Simulation summary

Formula	Case	Theory	Remark	Thermodynamically stable charge state with the Fermi level at the Si valence band maximum [e]	Stable charge state at the Si CBM [e]
S on Si's site near the interface of Si4O5N2 on Si(001)	2.9 Å into the Si from interface 1	TASK	one site in one model; shallow levels aren't counted	1	0.00
Ge on Si's site near the interface of HfO2/SiO2 on Si(001)	1.2 Å into the amorphous SiO2 from interface 2, the first interface of SiO2 with HfO2, at a site bonded to 4 O	r2SCAN	one site in one model; shallow levels aren't counted; includes a wider rearrangement of the stack	0.00	-2
a Si dangling bond (backed by three Si) with added O near the interface of nitrided SiO2 on Si(001)	1.4 Å into the Si from interface 1	HISS	one site in one model; shallow levels aren't counted; a lower structure may be missing; the passivant also bonds to other atoms; the defect moves or rebonds away from this site	1	-1